Computed values

* a-InGaZnO₄ (low density, 5.24 g/cc), O atom (bonded to 3 In and 1 Ga; 3.10 Å from the defect) at an O vacancy holding one H (charge +1; as H on metal; the missing O was bonded to 1 In, 1 Ga and 1 Zn; nearest metals Zn at 1.9 Å, In at 2.2 Å, Zn at 2.7 Å, Ga at 2.9 Å and In at 3.2 Å): HSE06 on r2SCAN geometries (remark: such values missed their lab check; a learned potential made the glass) ¹⁷O quadrupolar coupling constant C_Q -3.58 MHz